YAuSe2 in Ama2 / r2SCAN shifted to the HSE06 gap / calculated offset of the absorption onset above the band gap 0.15 eV / photon energy hν at the 10 per micron onset of direct absorption 1.86 eV / direct-transition absorption coefficient α(589 nm) 30 per μm / limiting efficiency of a 0.5-micrometre-thick solar cell based on the direct absorption spectrum 26.4 %
AlCaZn2 in Cmcm / DFT-r2SCAN / ⟨V_Bader⟩(Ca) 14.0 Å^3 / ⟨V_Bader⟩(Zn) 22.1 Å^3 / ⟨V_Bader⟩(Al) 19.1 Å^3
Ba4LaO12Sn3 in Im-3m / DFT-HSE06 / calculated bandgap Eg for a single spin orientation 4.87 eV
B2Os2Sm in Fddd / DFT-r2SCAN / ε1 at 633 nm 6.3 / optical dielectric constant (imaginary part, 633 nm) 25